Calculated properties

| crystal | space group | case | method | remark | result | measured |
|---|---|---|---|---|---|---|
| ilmenite cadmium metastannate | - | +0.75% uniaxial strain along [11-20] | HSE06 | - | calculated minimum direct band gap 2.879 eV; strain energy Es 0.414 meV per atom; uniaxial normal stress (compression negative) 1.369 GPa | unstrained CdSnO3 (ilmenite, R-3): band gap 3.07 eV |
| Co₂CaO₆ | P3̄1m | +2.25% uniaxial strain along [11-20] | r²SCAN | doubtful: the cells may differ in a second way, such as a distortion that only some of them made, so their differences needn't come from the stated change; without LO-TO splitting | highest optical phonon frequency at Γ 685 cm-1 | - |
| Ag₂CaSe₂ | P3̄m1 | on the lattice of CaAg2Te2 | r²SCAN | - | ⟨dNN⟩ 2.864 Å; mean bond length between the Se site and its 7 nearest neighbours 3.022 Å | - |
| NiMn₅ | P6̄2m | - | RPA@r2SCAN | - | formation enthalpy 0.00 eV/atom | - |
| AgCoNb | P6₃/mmc | - | HSE06 | - | calculated band-gap energy 0.00 eV | - |
| CNH₆F | R3m | +0.5% biaxial strain in the (0001) plane | r2SCAN+D3(BJ) | - | calculated minimum direct band gap 7.167 eV | - |
| Bi₂GaAu₃ | I4/mmm | - | r²SCAN | - | calculated band-gap energy 0.00 eV | - |
| LiHfPtIn | F-43m | - | r2SCAN+rVV10 | - | hole conductivity effective mass (directional harmonic mean) 0.542 mₑ | - |
| Ba2Cu | C2/m | - | HSE06 | - | calculated band-gap energy 0.00 eV | - |
| BaSr2Mg2As4 | C2/m | - | r2SCANh | - | alloy formation enthalpy from the C2/m parent compounds Ba₃Mg₂As₄ and Sr₃Mg₂As₄ 26.46 meV per atom | - |
| cubic perovskite SrFeO3 | Pm-3m | +4.5% uniaxial strain along [001] | HSE06 | - | electronic DOS in a window of about ±0.2 eV centered on the Fermi energy 0.080 states/eV per atom; spin polarisation near the Fermi level 100 %; maximum local spin moment 3.635 Bohr magnetons; strain energy Es 13.48 meV per atom; uniaxial normal stress (compression negative) 8.020 GPa | unstrained SrFeO3 (cubic perovskite, Pm-3m): ordered moment 2.7 μB (for Fe, 77 K, stoichiometric, helical order) |
| SnAl₂O₅ | Cmcm | - | PBEsol | - | bulk modulus B0 176 GPa | - |
| Zr6WPt | I4/mmm | - | PBEsol | - | electronic DOS in a window of about ±0.2 eV centered on the Fermi energy 1.091 states/eV per atom; isotropic shear modulus μ (Hill approximation) 46.88 GPa; aggregate Young's modulus Y (VRH) 124.8 GPa; elastic stiffness coefficient c11 185.7 GPa; elastic stiffness coefficient c12 103.1 GPa; elastic stiffness coefficient c13 97.92 GPa | - |
| AlWS₄ | Cmmm | - | PBEsol | - | mean atomic volume 18.6 Å^3/atom | - |
| CaBaOS | P6₃mc | - | PBEsol | - | lowest optical-branch frequency at the BZ center (negative for an imaginary mode) 49.34 cm-1; average high-frequency dielectric constant 4.056; directionally averaged long-wavelength refractive index 2.014; refractive index difference ne − no -0.011 | - |
| TlRu₂Sc₃ | P4/mmm | - | r²SCAN | - | mean atomic volume 18.5 Å^3/atom | - |
| Cd5S3SeTe | R3m | - | MACE-MPA-0 (machine-learned potential) | - | mean atomic volume 29.0 Å^3/atom | - |
| Sn₂Ag₂Ba | I4/mmm | - | SevenNet-l3i5 (machine-learned potential) | - | lowest optical-branch frequency at the BZ center (negative for an imaginary mode) -36.16 cm-1 | - |
| Ga2AlBAs4 | R3m | - | GFN1-xTB (tight binding) | - | isotropic shear modulus μ (Hill approximation) 31.82 GPa; aggregate Young's modulus Y (VRH) 83.69 GPa; elastic stiffness coefficient c11 117.0 GPa; elastic stiffness coefficient c12 57.80 GPa; elastic stiffness coefficient c13 44.83 GPa; elastic stiffness coefficient c33 151.0 GPa | - |
| Bi4Sb2S3 | P-3m1 | - | LDA | - | calculated minimum direct band gap 0.583 eV | - |
| AlKS₂ | I4̄m2 | - | r²SCAN | - | hole conductivity effective mass (directional harmonic mean) 1.172 mₑ | - |
| ordered Rb₀.₅Na₀.₅LiS | P4mm | - | PBEsol | without LO-TO splitting | highest optical phonon frequency at Γ 433 cm-1 | - |
| Cu₅Au₃ | Cmmm | - | PBEsol | without LO-TO splitting | highest optical phonon frequency at Γ 214 cm-1 | - |
| LaAgOS | Cmme | - | r²SCAN | - | formation enthalpy -2.26 eV/atom | - |
| AuPtTi₂ | P4/mmm | on the lattice of Ti2PtPd | MS-PBEl | - | electronic DOS in a window of about ±0.2 eV centered on the Fermi energy 0.811 states/eV per atom; mean Fermi velocity ⟨vF⟩ 4.281 10⁵ m/s; spin polarisation near the Fermi level 12.65 %; maximum local spin moment 0.623 Bohr magnetons | - |
| ordered ZnSe₀.₅Te₀.₅ | I4̄2d | - | r2SCAN+D4 | - | hole conductivity effective mass (directional harmonic mean) 0.298 mₑ | - |
| Bi₃Pt₂Fe₂Zr₄Sb | C2 | - | PET-OMat-S (machine-learned potential) | - | mean atomic volume 21.4 Å^3/atom | - |
| fluorine (F) | C2/m | - | rVV10 | - | lowest optical-branch frequency at the BZ center (negative for an imaginary mode) 69.15 cm-1 | - |
| Mg2PtAg | P4/mmm | - | HSE06 | - | calculated band-gap energy 0.00 eV | - |
| Ba2LaTaO6 | R-3 | +2.4% uniaxial strain along [1-100] | HSE06 | doubtful: a reported test of magnetic order or of stability may not show what is said of it | strain energy Es 2.512 meV per atom | - |
| MgCd3Hg2S6 | P3m1 | +1.6% uniaxial strain along [11-20], other dimensions held | PBEsol | without LO-TO splitting | highest optical phonon frequency at Γ 350 cm-1 | - |
| Ga₄CaP₄S | R3m | - | r²SCAN | without LO-TO splitting | highest optical phonon frequency at Γ 391 cm-1 | - |